Calculated properties

MnO8Ta2Zn2 (No. 15) / r2SCAN+U / elastic constant (C44) 71.2 GPa / elastic constant (C55) 46.4 GPa / elastic constant (C66) 29.8 GPa / elastic constant (C15) 2.1 GPa / elastic constant (C25) -2.7 GPa / elastic constant (C35) -1.4 GPa
MoO6Tm2 (No. 15) / r²SCAN / elastic constant (C46) 10.5 GPa
AlZn3Zr2 (No. 25) / r²SCAN / elastic constant (C44) 88.2 GPa / elastic constant (C55) 97.3 GPa / elastic constant (C66) 96.7 GPa
AsDySe (No. 62) / r²SCAN / elastic constant (C44) 88.4 GPa / elastic constant (C55) 43.0 GPa / elastic constant (C66) 43.2 GPa
LaZr2 (No. 63) / r²SCAN / elastic constant (C11) 116 GPa / elastic constant (C12) 25.6 GPa / elastic constant (C13) 32.7 GPa / elastic constant (C22) 84.7 GPa / elastic constant (C23) 38.7 GPa / elastic constant (C33) 128 GPa
nickelaustinite (AsCaHNiO5) / r2SCAN+U / elastic constant (C11) 180 GPa / elastic constant (C12) 60.9 GPa / elastic constant (C13) 67.4 GPa / elastic constant (C22) 153 GPa / elastic constant (C23) 62.2 GPa / elastic constant (C33) 218 GPa
F6PbZn (No. 148) / r²SCAN / elastic constant (C15) -2.6 GPa
Ba2FeScO5 (P21/m) / r2SCAN+U / elastic constant (C44) 61.1 GPa / elastic constant (C55) 28.1 GPa / elastic constant (C66) 63.6 GPa / elastic constant (C15) -22.5 GPa / elastic constant (C25) -7.7 GPa / elastic constant (C35) 3.0 GPa
ErNiSi3 (No. 65) / r²SCAN / elastic constant (C11) 255 GPa / elastic constant (C12) 80.9 GPa / elastic constant (C13) 55.3 GPa / elastic constant (C22) 326 GPa / elastic constant (C23) 65.6 GPa / elastic constant (C33) 226 GPa
Al2CaNi (No. 63) / r²SCAN / elastic constant (C44) 39.7 GPa / elastic constant (C55) 78.3 GPa / elastic constant (C66) 43.3 GPa
V4W3Mo4 (C2/m) / r²SCAN / elastic constant (C11) 378 GPa / elastic constant (C12) 184 GPa / elastic constant (C13) 216 GPa / elastic constant (C22) 382 GPa / elastic constant (C23) 206 GPa / elastic constant (C33) 360 GPa
C5H10ClN3 (P21/c) / r2SCAN+rVV10 / elastic constant (C46) 0.8 GPa
GeRu2Y2 (No. 15) / r²SCAN / elastic constant (C46) 9.7 GPa
Pt2Te3Se (C2/m) / r2SCAN+rVV10 / elastic constant (C46) 3.7 GPa
AuMgO6Pt2 (No. 65) / r²SCAN / elastic constant (C11) 300 GPa / elastic constant (C12) 126 GPa / elastic constant (C13) 143 GPa / elastic constant (C22) 306 GPa / elastic constant (C23) 159 GPa / elastic constant (C33) 292 GPa
CaO5V3 (No. 11) / r2SCAN+U / elastic constant (C44) 80.6 GPa / elastic constant (C55) 123 GPa / elastic constant (C66) 84.3 GPa / elastic constant (C15) -6.3 GPa / elastic constant (C25) 3.6 GPa / elastic constant (C35) -6.9 GPa
CuFe4Zn5 (No. 123) / r²SCAN / elastic constant (C11) 286 GPa / elastic constant (C12) 24.2 GPa / elastic constant (C13) 102 GPa / elastic constant (C33) 191 GPa / elastic constant (C44) 80.2 GPa / elastic constant (C66) 11.5 GPa
CaGa2Ni (No. 63) / r²SCAN / elastic constant (C11) 151 GPa / elastic constant (C12) 38.5 GPa / elastic constant (C13) 70.2 GPa / elastic constant (C22) 82.8 GPa / elastic constant (C23) 33.9 GPa / elastic constant (C33) 122 GPa
GeSi (No. 51) / r²SCAN / elastic constant (C44) 75.2 GPa / elastic constant (C55) 75.3 GPa / elastic constant (C66) 47.6 GPa
AlCFeSc2 (No. 123) / r²SCAN / elastic constant (C11) 251 GPa / elastic constant (C12) 17.2 GPa / elastic constant (C13) 53.3 GPa / elastic constant (C33) 270 GPa / elastic constant (C44) 82.0 GPa / elastic constant (C66) 39.8 GPa
B3NbW (No. 63) / r²SCAN / elastic constant (C11) 514 GPa / elastic constant (C12) 225 GPa / elastic constant (C13) 201 GPa / elastic constant (C22) 600 GPa / elastic constant (C23) 166 GPa / elastic constant (C33) 616 GPa
Ti3AlN (Cmcm) / r²SCAN / elastic constant (C44) 104 GPa / elastic constant (C55) 126 GPa / elastic constant (C66) 138 GPa
Ca2Ir2Pt (No. 71) / r²SCAN / elastic constant (C44) 30.9 GPa / elastic constant (C55) 17.9 GPa / elastic constant (C66) 56.3 GPa
IrMgO6Pr2 (No. 14) / r²SCAN / elastic constant (C11) 246 GPa / elastic constant (C12) 163 GPa / elastic constant (C13) 114 GPa / elastic constant (C22) 209 GPa / elastic constant (C23) 107 GPa / elastic constant (C33) 297 GPa
Sb2Y6Zn (No. 189) / r2SCAN+rVV10 / elastic constant (C11) 116 GPa / elastic constant (C12) 40.5 GPa / elastic constant (C13) 43.3 GPa / elastic constant (C33) 86.7 GPa / elastic constant (C44) 46.2 GPa
Cu5La4Y (No. 123) / r²SCAN / elastic constant (C11) 89.6 GPa / elastic constant (C12) 42.4 GPa / elastic constant (C13) 44.2 GPa / elastic constant (C33) 95.0 GPa / elastic constant (C44) 22.0 GPa / elastic constant (C66) 25.8 GPa
In2Pd2Pt3 (No. 12) / r²SCAN / elastic constant (C44) 39.4 GPa / elastic constant (C55) 33.5 GPa / elastic constant (C66) 57.5 GPa / elastic constant (C15) -24.2 GPa / elastic constant (C25) 8.9 GPa / elastic constant (C35) 16.5 GPa
BaLaPd2 (No. 11) / r²SCAN / elastic constant (C44) 17.7 GPa / elastic constant (C55) 15.7 GPa / elastic constant (C66) 24.7 GPa / elastic constant (C15) -0.2 GPa / elastic constant (C25) -0.7 GPa / elastic constant (C35) -2.4 GPa
AuBaMg3 (No. 11) / r²SCAN / elastic constant (C11) 56.3 GPa / elastic constant (C12) 21.1 GPa / elastic constant (C13) 23.2 GPa / elastic constant (C22) 42.3 GPa / elastic constant (C23) 27.7 GPa / elastic constant (C33) 64.9 GPa
C5H6N6S4 (P-1) / r2SCAN+rVV10 / elastic constant (C24) 0.7 GPa / elastic constant (C25) -0.2 GPa / elastic constant (C26) -1.2 GPa / elastic constant (C34) -2.6 GPa / elastic constant (C35) -1.0 GPa / elastic constant (C36) 0.5 GPa
IO4PPb2 (No. 14) / r²SCAN / elastic constant (C11) 33.1 GPa / elastic constant (C12) 15.2 GPa / elastic constant (C13) 16.0 GPa / elastic constant (C22) 67.7 GPa / elastic constant (C23) 34.1 GPa / elastic constant (C33) 43.4 GPa
Ta2Se3 (C2/m) / r²SCAN / elastic constant (C46) -33.8 GPa